DFT results

Compound	Space group	Case	Theory	Result	lab value
WTeSe	R3m, rhombohedral	-	r2SCAN+rVV10	volume 23.1 Å³ per atom	-
Hf3O2	R-3c, rhombohedral	-	DFT (r2SCAN)	net moment 0.00 μB per atom	-
CsFeO4	Pnma, orthorhombic	-	r2SCAN+U	bulk modulus 17 GPa	-
SnW2O8(010)	P2/c, monoclinic	-	DFT (r2SCAN)	surface energy 0.41 J/m²	-
Lu2PSe	R-3m, rhombohedral	-	r2SCAN+rVV10	density 8.95 g/cm³; energy above competing phases -17 meV/atom; cohesive energy 5.79 eV/atom; states at Fermi level 0.29 per eV per atom	-
δ-germanium(IV) sulfide	-	-	r2SCAN+rVV10	energy of formation -0.40 eV per atom	GeS2 (phase not stated): formation enthalpy = -125.4 kJ/mol, or -0.4332 eV/atom (298 K)
LiBeP(110)	F-43m, cubic	-	r2SCAN+rVV10	surface energy 0.72 J/m²	-
CoGeTe(001)	Pbca, orthorhombic	NM calculation	r2SCAN+rVV10	surface energy 1.01 J/m²	-
GaAlSi2As2	P3m1, trigonal	-	DFT (r2SCAN)	calculated least direct gap 1.55 eV	-
Cd3ZnTe4	I-42m, tetragonal	-	HSE06+D3	net moment 0.00 μB per atom	-
Y5SnS4	I4/m, tetragonal	-	r2SCAN+rVV10	ratio of the second-greatest to the greatest of the three principal plasma energies 0.88; share of sunlight that a flat surface absorbs 49 %; transmittance of daylight through a film 10 nm thick 55 %; plasmonic quality −ε1/ε2 at 633 nm 0.00; reflectance at 633 nm 26 %; contrast of the reflectance between polarisations at 633 nm 5 points	-
Cs4Te2Se3S	P1, triclinic	-	DD-RSH-CAM with spin-orbit coupling	calculated excess of the least direct gap over the band gap by DD-RSH-CAM 0.03 eV	-